DFT results

Compound	Space group	Method	Average volume per atom [Å^3/atom]
GaCdAgTe₂Se	Cc	DFT-r2SCAN	30.1
Ti-Ta-Co compound Ti₆TaCo₅	Immm	PET-OMat-S (machine-learned potential)	13.9
Ir-Ni-Pt compound Ir₁₆NiPt	C2/m	DFT-r2SCAN	14.1
Ca-Ir-Ga-Sn compound CaIrGaSn	Cmc2₁	DFT-PBEsol	20.1